Within r2SCAN, orthorhombic PdAu2Bi (Pmmn, orthorhombic) is found to have a (ρλ)_max (worst transport axis) of 22.2 ×10⁻¹⁶ Ω m².

Within r2SCAN, orthorhombic PrRhGe (Pnma, orthorhombic) is found to have a (ρλ)_max (worst transport axis) of 19.9 ×10⁻¹⁶ Ω m².

tetragonal ZrNb2Al2 (P4/mbm, tetragonal) was studied in r2SCAN, where its (ρλ)_max (worst transport axis) equals 27.2 ×10⁻¹⁶ Ω m².

orthorhombic Nb2MnRh3 (Cmmm, orthorhombic) was studied in r2SCAN, where its (ρλ)_max (worst transport axis) equals 14.4 ×10⁻¹⁶ Ω m² and its transport spin polarisation equals -34 %.